First-principles data

| compound | symmetry | system | functional | result | lab value |
|---|---|---|---|---|---|
| rock-salt TiN | Fm-3m | -0.75% biaxial strain in the (001) plane | GFN1-xTB (tight binding) | minimum optical phonon frequency ω_min at the Γ point (imaginary modes negative) 269.0 1/cm | - |
| SrSe | Fm-3m | +3.6% shear strain between [001] and [110] | LDA | minimum optical phonon frequency ω_min at the Γ point (imaginary modes negative) 141.3 1/cm; average high-frequency dielectric constant 5.573; n_avg (long-wavelength limit, mean over directions) 2.361 | unstrained SrSe (Fm-3m): electronic permittivity 4.24, refractive index 2.22 (at 589 nm) |
| chalcopyrite InCuSe2 | - | P = 1 GPa | LDA | minimum optical phonon frequency ω_min at the Γ point (imaginary modes negative) 56.07 1/cm | - |
| wurtzite GaAs | P63mc | under uniaxial strain of +3.6% in the [0001] direction, other dimensions fixed | GFN1-xTB (tight binding) | minimum optical phonon frequency ω_min at the Γ point (imaginary modes negative) 51.39 1/cm | - |
| ordered PbS0.75Se0.125Te0.125 | R-3m | - | PET-OMAD-S (machine-learned potential) | minimum optical phonon frequency ω_min at the Γ point (imaginary modes negative) 21.76 1/cm | - |
| Ba2SbVO6 | P4/mmm | - | PET-OMat-S (machine-learned potential) | minimum optical phonon frequency ω_min at the Γ point (imaginary modes negative) 96.30 1/cm | - |
| α-TiNBr | Pmmn | +0.75% (001) biaxial strain | LDA | minimum optical phonon frequency ω_min at the Γ point (imaginary modes negative) 75.27 1/cm | - |
| ordered In0.2Ga0.4Al0.4P | R3m | - | PET-OMat-S (machine-learned potential) | minimum optical phonon frequency ω_min at the Γ point (imaginary modes negative) 48.21 1/cm | - |
| MoP | P-6m2 | - | GGA-PBE | minimum optical phonon frequency ω_min at the Γ point (imaginary modes negative) 392.3 1/cm | - |
| Al3ScO6 | P-3m1 | P = 4 GPa | GGA-PBE | minimum optical phonon frequency ω_min at the Γ point (imaginary modes negative) 139.8 1/cm; average high-frequency dielectric constant 3.665 | - |
| α-Ti | P63/mmc | +5.4% shear strain between [0001] and [1-100] | MEAM (force field) | minimum optical phonon frequency ω_min at the Γ point (imaginary modes negative) 167.0 1/cm | - |
| ordered Hf0.25Zr0.75S2 | Pmm2 | - | SevenNet-l3i5 (machine-learned potential) | minimum optical phonon frequency ω_min at the Γ point (imaginary modes negative) 45.98 1/cm | - |
| ordered Ge0.25Si0.75 | R3m | - | SevenNet-0 (machine-learned potential) | minimum optical phonon frequency ω_min at the Γ point (imaginary modes negative) 117.4 1/cm | - |
| ordered SrZr0.5Ti0.5O3 | I4/m | - | r²SCAN | minimum optical phonon frequency ω_min at the Γ point (imaginary modes negative) -29.93 1/cm; average high-frequency dielectric constant 4.841; n_avg (long-wavelength limit, mean over directions) 2.200; optical birefringence (extraordinary minus ordinary) 0.015 | - |
| B1 PbSe | - | -2% (001) biaxial strain | GFN1-xTB (tight binding) | minimum optical phonon frequency ω_min at the Γ point (imaginary modes negative) -57.79 1/cm | - |
| Ti2CSe2 | I4/mmm | - | rVV10 | minimum optical phonon frequency ω_min at the Γ point (imaginary modes negative) 128.7 1/cm | - |
| ordered Cd0.25Zn0.75O | P-43m | - | LDA | minimum optical phonon frequency ω_min at the Γ point (imaginary modes negative) 95.51 1/cm | - |
| ordered InP0.5As0.5 | R3m | - | GGA-PBEsol | minimum optical phonon frequency ω_min at the Γ point (imaginary modes negative) 36.28 1/cm | - |
| 2H-WSe2 | P63/mmc | -1.2% (0001) biaxial strain | GFN1-xTB (tight binding) | minimum optical phonon frequency ω_min at the Γ point (imaginary modes negative) 24.17 1/cm | - |
| NiCo2Fe | P-6m2 | - | SevenNet-l3i5 (machine-learned potential) | minimum optical phonon frequency ω_min at the Γ point (imaginary modes negative) 116.6 1/cm | - |
| ordered Cd0.5Zn0.5S0.5Se0.5 | P3m1 | - | Stillinger-Weber (force field) | minimum optical phonon frequency ω_min at the Γ point (imaginary modes negative) 57.85 1/cm | - |
| ordered Cd0.5Zn0.5F2 | Cmmm | P = 6 GPa | PBEsol+D3 | minimum optical phonon frequency ω_min at the Γ point (imaginary modes negative) -99.86 1/cm | - |
| Zn5C2Te | P-62m | -1% (0001) biaxial strain | MACE-MPA-0+D3(BJ) (machine-learned potential) | minimum optical phonon frequency ω_min at the Γ point (imaginary modes negative) 33.65 1/cm | - |
| ordered Cd0.5Mg0.5GeO3 | R3 | - | MACE-MPA-0 (machine-learned potential) | minimum optical phonon frequency ω_min at the Γ point (imaginary modes negative) 129.4 1/cm | - |